{"formula": "orthorhombic C2TiZr2", "sg": "Immm", "xc": "PBEsol", "minimum optical phonon frequency ω_min at the Γ point (imaginary modes negative) [cm^-1]": 205.6}
{"formula": "orthorhombic Au5CuIn2", "sg": "Pmm2", "case": "biaxially strained by +1% in the (010) plane", "xc": "r²SCAN", "ΔE vs. the undeformed cell [meV/atom]": 1.172, "half-trace of the in-plane stress tensor (compression negative) [GPa]": 0.996}
{"formula": "rhombohedral GeSc2Te4", "sg": "R-3m", "xc": "r2SCAN+rVV10", "ρ [g/cm³]": 5.121, "mean NN distance [Å]": 2.805, "cell length a [Å]": 3.922, "c [Å]": 49.15, "shortest Sc nearest-neighbor distance [Å]": 2.793}
{"formula": "tetragonal Se2Si", "sg": "I-42d", "xc": "LDA", "G_VRH [GPa]": 16.03, "Hill Young's modulus EH [GPa]": 40.09, "C11 [GPa]": 51.51, "C12 [GPa]": -0.67, "C13 [GPa]": 28.33}